First-principles data

ordered In1.5Al0.5O3 in R-3, no. 148, holes in the valence band by r²SCAN+SOC => Seebeck coefficient at 600 K (doping 1e+18 per cm³) 813 μV/K, Seebeck coefficient at 600 K (doping 1e+19 per cm³) 615 μV/K, Seebeck coefficient at 600 K (doping 1e+20 per cm³) 416 μV/K, Seebeck coefficient at 600 K (doping 1e+21 per cm³) 217 μV/K
MgCaSrF6 in P-31c, no. 163, electrons in the conduction band by r²SCAN+SOC => Seebeck coefficient at 600 K (doping 1e+18 per cm³) -507 μV/K, Seebeck coefficient at 600 K (doping 1e+19 per cm³) -311 μV/K, Seebeck coefficient at 600 K (doping 1e+20 per cm³) -135 μV/K
orthorhombic strontium bismuth tantalum oxide in Cmc21, no. 36, electrons in the conduction band by r²SCAN+SOC => Seebeck coefficient at 600 K (doping 1e+18 per cm³) -572 μV/K, Seebeck coefficient at 600 K (doping 1e+19 per cm³) -375 μV/K, Seebeck coefficient at 600 K (doping 1e+20 per cm³) -186 μV/K, Seebeck coefficient at 600 K (doping 1e+21 per cm³) -57 μV/K
SnHgAg2Te2S2 in Fmm2, no. 42, holes in the valence band by r²SCAN+SOC (remark: The undoped crystal's own electrons and holes change the coefficient by 10 μV/K or more up to 10¹⁹ per cm³ at 300 K, up to 10²⁰ at 600 K and up to 10²⁰ at 900 K, and the second set's often at heavier doping and lower temperature too. Those values, of which some even have their sign reversed, hang on the overlap, and on giving electrons and holes the same relaxation time. r2SCAN can close a real gap. HSE06 gives these bands a gap of 0.29 eV) => Seebeck coefficient at 600 K (doping 1e+18 per cm³) -7 μV/K, Seebeck coefficient at 600 K (doping 1e+19 per cm³) 36 μV/K, Seebeck coefficient at 600 K (doping 1e+20 per cm³) 207 μV/K, Seebeck coefficient at 600 K (doping 1e+21 per cm³) 94 μV/K
diarsenic triselenide (As2Se3) in P-3m1, no. 164, holes in the valence band by HSE06+SOC => Seebeck coefficient at 600 K (doping 1e+18 per cm³) 677 μV/K, Seebeck coefficient at 600 K (doping 1e+19 per cm³) 481 μV/K, Seebeck coefficient at 600 K (doping 1e+20 per cm³) 286 μV/K, Seebeck coefficient at 600 K (doping 1e+21 per cm³) 116 μV/K
Sr2Sc2O5 in P4/mmm, electrons by HSE06+SOC => Seebeck coefficient at 600 K (doping 1e+18 per cm³) -550 μV/K, Seebeck coefficient at 600 K (doping 1e+19 per cm³) -353 μV/K, Seebeck coefficient at 600 K (doping 1e+20 per cm³) -168 μV/K, Seebeck coefficient at 600 K (doping 1e+21 per cm³) -47 μV/K
ordered Ba0.2Sr0.8S in Immm, no. 71, holes in the valence band by r²SCAN+SOC => Seebeck coefficient at 600 K (doping 1e+18 per cm³) 703 μV/K, Seebeck coefficient at 600 K (doping 1e+19 per cm³) 506 μV/K, Seebeck coefficient at 600 K (doping 1e+20 per cm³) 314 μV/K, Seebeck coefficient at 600 K (doping 1e+21 per cm³) 142 μV/K
rubidium hexachlorostannate(IV) (Rb2SnCl6) in Fm-3m, no. 225, electrons in the conduction band by HSE06+SOC => Seebeck coefficient at 600 K (doping 1e+18 per cm³) -487 μV/K, Seebeck coefficient at 600 K (doping 1e+19 per cm³) -292 μV/K, Seebeck coefficient at 600 K (doping 1e+20 per cm³) -120 μV/K